First-principles data

## In4PAsSb2 (R3m), at 1.5 GPa
r²SCAN results
volume: 30.2 Å³ per atom